Relaxed structures from a DFT study of Si on Hf's site in HfO2 (Pca21)

They can include metastable forms and reference structures, such as a clean host or a free molecule. Learned potentials proposed many of the starting structures, and made any amorphous part.

A periodic cell (Hf47O96Si, charge -1, net moment 1 μB), relaxed in HSE06:
144
Lattice="-5.2461 -10.0602 5.0588 -5.2461 5.0301 -10.1176 5.2461 -5.0301 -10.1176" pbc="T T T"
Hf -0.174 -1.109 -17.769
O -1.397 -4.828 -16.436
O -1.392 0.212 -16.425
O -0.699 -2.153 -15.9
Hf -2.417 -6.163 -15.152
Hf 0.176 -3.834 -15.184
Hf -2.437 -1.168 -15.18
Si -4.871 -8.334 -15.075
O -3.839 -5.209 -13.901
O -1.22 -4.839 -13.913
O -3.83 -0.189 -13.907
O -1.209 0.183 -13.906
O -4.555 -7.84 -13.491
O -1.932 -7.209 -13.369
O -4.552 -2.86 -13.365
O 0.696 -2.856 -13.378
O -1.925 -2.17 -13.365
Hf -2.779 -8.936 -12.656
Hf -5.445 -6.163 -12.625
Hf -0.179 -6.212 -12.641
Hf 2.449 -3.888 -12.647
Hf -2.805 -3.842 -12.632
Hf -0.171 -1.176 -12.647
Hf -2.805 1.184 -12.628
O 3.694 -5.003 -11.505
O -4.037 -10.241 -11.368
O -1.417 -9.876 -11.379
O -4.057 -5.203 -11.374
O 1.139 -5.191 -11.384
O -1.45 -4.857 -11.382
O -4.037 -0.206 -11.379
O -1.403 0.181 -11.389
O -3.362 -7.872 -10.894
O -0.713 -2.177 -10.852
O -5.943 -7.193 -10.845
O -0.724 -7.209 -10.832
O -3.339 -2.859 -10.827
O 1.941 -2.87 -10.825
O -5.957 -2.175 -10.825
O -3.289 2.095 -10.769
Hf -2.45 -11.242 -10.098
Hf -5.079 -8.889 -10.109
Hf 0.181 -8.879 -10.115
Hf -2.473 -6.216 -10.12
Hf 2.809 -6.168 -10.103
Hf -5.088 -3.854 -10.096
Hf 0.147 -3.861 -10.114
Hf -2.458 -1.166 -10.119
Hf -5.072 1.171 -10.093
O -3.848 -5.225 -8.85
O 1.347 -5.246 -8.861
O -1.239 -4.843 -8.856
O -1.215 0.177 -8.867
O -3.827 -10.242 -8.847
O -1.206 -9.876 -8.85
O -6.477 -4.854 -8.846
O 3.917 -4.854 -8.817
O -3.841 -0.213 -8.843
O -6.463 0.162 -8.845
O -1.907 -12.225 -8.258
O -4.526 -7.888 -8.306
O 0.702 -7.907 -8.292
O -7.153 -7.212 -8.319
O -1.919 -7.211 -8.316
O 3.349 -7.239 -8.312
O -4.547 -2.876 -8.293
O 0.713 -2.862 -8.327
O -7.173 -2.19 -8.276
O -1.919 -2.182 -8.321
O -4.546 2.161 -8.287
Hf -0.148 -11.234 -7.599
Hf -2.785 -8.896 -7.571
Hf 2.463 -8.882 -7.584
Hf -5.417 -6.205 -7.578
Hf -0.174 -6.202 -7.592
Hf -8.066 -3.933 -7.58
Hf -2.791 -3.864 -7.584
Hf 2.464 -3.89 -7.619
Hf -5.423 -1.187 -7.574
Hf -0.173 -1.184 -7.599
Hf -2.803 1.176 -7.592
O -9.078 -5.419 -6.453
O -4.036 -10.252 -6.324
O 1.233 -10.266 -6.314
O -1.404 -9.915 -6.317
O -4.006 -5.237 -6.319
O 1.226 -5.228 -6.327
O -6.595 -4.794 -6.309
O -1.398 -4.847 -6.324
O -4.035 -0.189 -6.32
O -1.403 0.186 -6.343
O -3.319 -7.903 -5.768
O 1.923 -7.899 -5.767
O -5.95 -7.196 -5.789
O -0.709 -7.218 -5.785
O -3.338 -2.859 -5.79
O 1.92 -2.873 -5.766
O -5.971 -2.162 -5.753
O -0.704 -2.181 -5.807
O -3.309 2.158 -5.757
O -8.637 -2.883 -5.697
O -0.607 -12.198 -5.649
Hf -5.087 -8.883 -5.065
Hf 0.177 -8.89 -5.058
Hf -7.728 -6.182 -5.064
Hf -2.445 -6.204 -5.051
Hf -5.064 -3.865 -5.055
Hf -2.441 -1.176 -5.055
Hf -2.467 -11.253 -5.028
Hf 0.183 -3.846 -5.041
O -3.84 -10.246 -3.811
O -1.218 -9.852 -3.785
O -3.828 -5.216 -3.79
O -6.445 -4.851 -3.787
O -1.203 -4.86 -3.796
O -3.845 -0.208 -3.795
O -1.214 0.194 -3.83
O -9.034 -5.259 -3.739
O -4.539 -7.894 -3.254
O -1.903 -2.211 -3.301
O -1.939 -12.192 -3.2
O -7.139 -7.222 -3.219
O -1.921 -7.199 -3.242
O -4.549 -2.867 -3.236
O 0.707 -2.859 -3.23
Hf -2.803 -8.883 -2.533
Hf -5.417 -6.215 -2.519
Hf -0.173 -6.199 -2.521
Hf -2.787 -3.846 -2.516
Hf -0.171 -1.138 -2.465
O -4.034 -10.255 -1.297
O -1.417 -9.866 -1.259
O -4.036 -5.223 -1.253
O -1.417 -4.856 -1.258
O -3.331 -7.893 -0.728
O -5.942 -7.186 -0.688
O -3.338 -2.852 -0.722
O -0.692 -2.197 -0.704
Hf -2.462 -11.252 -0.007
Hf -5.079 -8.903 -0.012
Hf -2.454 -6.22 0.019
O -3.846 -10.228 1.197
O -3.843 -5.229 1.274
O -4.538 -7.903 1.831
